First-principles data

r2SCAN gives Si3Ge (P-4m2) with Ga on 1.56% of the Ge sites (1.9×10²⁰ cm⁻³) (ordered alloy, periodic array of neutral dopants, at the undoped r2SCAN lattice, no spin-orbit coupling) (remark: not checked against measurements) an impurity scattering potential for holes (rms matrix element times cell volume) at q = 0.40 Å⁻¹ and 0.08 eV from the valence band edge of 200 eV Å³.